- Ba3Ir2Ga3 (space group Cmcm, #63): r2SCAN meta-GGA elastic constant (C11) 74.5 GPa, elastic constant (C12) 29.6 GPa, elastic constant (C13) 47.6 GPa, elastic constant (C22) 38.0 GPa, elastic constant (C23) 33.7 GPa, elastic constant (C33) 85.9 GPa
- BaCuScS3 (space group Cmcm, #63): r2SCAN meta-GGA elastic constant (C44) 25.0 GPa, elastic constant (C55) 38.8 GPa, elastic constant (C66) 48.3 GPa
- MnRh3Zn4 (space group P4/mmm, #123): r2SCAN meta-GGA elastic constant (C11) 206 GPa, elastic constant (C12) 139 GPa, elastic constant (C13) 129 GPa, elastic constant (C33) 220 GPa, elastic constant (C44) 99.1 GPa, elastic constant (C66) 120 GPa
- SrMgFe(PO4)2 (space group P-1): r2SCAN+U elastic constant (C11) 161 GPa, elastic constant (C12) 70.7 GPa, elastic constant (C13) 59.4 GPa, elastic constant (C22) 114 GPa, elastic constant (C23) 70.7 GPa, elastic constant (C33) 148 GPa
- CuSe3O9 (space group Cc): r2SCAN meta-GGA elastic constant (C46) -0.8 GPa
- Y2MgCrO6 (space group P-1, #2): r2SCAN+U elastic constant (C24) 0.8 GPa, elastic constant (C25) -11.6 GPa, elastic constant (C26) -36.2 GPa, elastic constant (C34) -1.9 GPa, elastic constant (C35) -27.8 GPa, elastic constant (C36) -14.8 GPa
- MgCrO3 (space group P-1, #2): r2SCAN+U elastic constant (C44) 81.2 GPa, elastic constant (C55) 92.8 GPa, elastic constant (C66) 110 GPa, elastic constant (C14) -1.6 GPa, elastic constant (C15) 1.5 GPa, elastic constant (C16) -10.8 GPa
- C9H7ClN2S2 (space group P21): r2SCAN+rVV10 elastic constant (C44) 4.5 GPa, elastic constant (C55) 1.4 GPa, elastic constant (C66) 7.1 GPa, elastic constant (C15) 0.5 GPa, elastic constant (C25) 0.6 GPa, elastic constant (C35) -0.9 GPa
- Al2CrS4 (space group P-1, #2): r2SCAN meta-GGA elastic constant (C11) 150 GPa, elastic constant (C12) 49.5 GPa, elastic constant (C13) 30.8 GPa, elastic constant (C22) 173 GPa, elastic constant (C23) 39.9 GPa, elastic constant (C33) 123 GPa
- HfNb4Ir5 (space group P4/mmm, #123): r2SCAN meta-GGA elastic constant (C11) 420 GPa, elastic constant (C12) 147 GPa, elastic constant (C13) 199 GPa, elastic constant (C33) 451 GPa, elastic constant (C44) 115 GPa, elastic constant (C66) 52.2 GPa
- NaAg4F5 (space group I4/m, #87): r2SCAN meta-GGA elastic constant (C16) -0.4 GPa
- perovskite BaZrS3 (space group Pnma, #62): r2SCAN+rVV10 elastic constant (C44) 36.5 GPa, elastic constant (C55) 45.0 GPa, elastic constant (C66) 38.9 GPa